Experimentally, PbSiO3 (monoclinic, P2/c) has a density of 6.49 g/cm³ (293 K).
Task: estimate the r²SCAN result for PbSiO3 (R3m, rhombohedral).
Answer: density ρ 5.23 g cm⁻³, signed distance to the hull of all other phases (positive above) 114 meV/atom and cohesive energy of the solid 5.46 eV/atom